Simulation summary

1. Li2Si2O5 (Ccc2, orthorhombic): r²SCAN+U+rVV10 computed smallest direct gap 5.98 eV
2. iron ruthenium silicide (FeRuSi2) (Fm-3m, cubic): PBE V/N 11.7 A^3/atom
3. Sr2LuNbO6 (I4/m): r2SCAN ρ 6.49 g/cm3, energy relative to competing phases 10 meV per atom, cohesive energy per atom 6.53 eV atom⁻¹
4. europium palladium silicide (EuPdSi) (I41md, tetragonal): r2SCAN bulk modulus 83 GPa